Computed values

Hf2MoN3 (P-3m1), +2.4% biaxial strain in the (0001) plane; LAK; electronic DOS in a window of about ±0.2 eV centered on the Fermi energy 0.481 states/eV per atom
Pb3C2Ge (Imm2, no. 44); PBEsol; electronic DOS in a window of about ±0.2 eV centered on the Fermi energy 0.160 states/eV per atom